First-principles data

PBEsol run on tetragonal Li₂O (P4₂/mnm), +0.75% uniaxial strain along [100] finished: c = 3.060 Å, density = 1.765 g/cm3, average nearest-neighbor distance ⟨dNN⟩ = 1.890 Å, minimum first-shell distance around O = 1.890 Å, distance from O to its farthest first-shell neighbor = 1.909 Å, average lateral strain = -0.357 %; vs expt.: unstrained Li2O (Fm-3m): density 2010 kg/m³, or 2.01 g/cm³ (298 K, theoretical density)
PBEsol run on hexagonal Sc₆PtAl₂ (P6̄2m) finished: volume per atom = 20.9 Å3/atom
r2SCAN run on monoclinic Ti₂Zr₄N₃ (Cm) finished: density = 6.290 g/cm3, average nearest-neighbor distance ⟨dNN⟩ = 2.167 Å, unit-cell edge length a = 5.434 Å, unit-cell edge length b = 9.599 Å, c = 5.095 Å, β (conventional cell) = 92.91 deg
Stillinger-Weber (force field) run on rhombohedral ordered Cd₀.₂Zn₀.₈S₀.₈Te₀.₂ (R3m) finished: volume per atom = 22.6 Å3/atom